{"formula": "OH/a-SiO₂ with 4.1 surface Si-CH₃ groups per nm²", "case": "coverage 0.69 per nm², intact", "xc": "rev-vdW-DF2//r2SCAN+rVV10", "remark": "not checked against measurements; one small patch, and a learned potential made the glass; at best metastable, as a reacted form is lower in r2SCAN+rVV10; a bond of the surface opens", "adsorption energy, negative when adsorption is favourable [eV]": -1.48}
{"formula": "MeOH adsorbed on β-Si3N4(0001) with 6.0 F and 6.0 NH per nm²", "case": "coverage 0.67 per nm², intact", "xc": "r2SCAN+rVV10", "remark": "not checked against measurements", "adsorption energy, negative when adsorption is favourable [eV]": -0.53}
{"formula": "1,3-cyclohexadiene molecule adsorbed on the (111) surface of molybdenum", "case": "chd: 1,3-cyclohexadiene", "xc": "RPBE//rev-vdW-DF2", "remark": "the same calculation in rev-vdW-DF2 missed its lab check", "surface binding energy of the adsorbate, Eb (negative if bound) [eV]": -0.95, "E_f (vs. CH₄(g), H₂(g)) [eV]": 6.31}
{"formula": "Si(OEt)4 adsorbed on bare Si0.5Ge0.5(100), with buckled dimers (p(2×2))", "case": "coverage 0.82 per nm², intact", "xc": "r2SCAN+rVV10", "remark": "this method missed its lab check; one random arrangement of the alloy", "adsorption energy, negative when adsorption is favourable [eV]": -1.62}
{"formula": "phenol adsorbed on bare NiAl(110)", "case": "coverage 1.08 per nm², intact", "xc": "r2SCAN+rVV10", "remark": "this method missed its lab check", "adsorption energy, negative when adsorption is favourable [eV]": -0.77}
{"formula": "atomic I adsorbed on Al-terminated θ-CuAl2(001) precovered with 8.2 Cl per nm²", "case": "1.46 nm² cell", "xc": "optB88-vdW//rev-vdW-DF2", "remark": "the same calculation in rev-vdW-DF2 missed its lab check on clean surfaces; the surface itself rearranges; the layer rearranges into a higher form than its reference, and a lower one may exist", "surface binding energy of the adsorbate, Eb (negative if bound) [eV]": -2.29, "weakening of adsorption relative to the clean surface (positive if weaker) [eV]": 0.54}
{"formula": "hexafluorobutadiene adsorbed on bare rutile TiO2(110)", "case": "coverage 0.87 per nm², intact", "xc": "HSE06-D3//r2SCAN+rVV10", "remark": "not checked against measurements; the program warned about an electronic state; the gap nearly closes, so it's sensitive to the cell and method; depends on the slab's thickness", "adsorption energy, negative when adsorption is favourable [eV]": -0.86}
{"formula": "O adatom on clean Ti(0001)", "case": "coverage 0.84 per nm²", "xc": "vdW-DF2", "remark": "the same calculation in r2SCAN+rVV10 missed its lab check", "adsorption energy, negative when adsorption is favourable [eV]": -8.77, "adsorption energy E_ads, with ½ E(O₂) as the adsorbate reference [eV]": -6.08}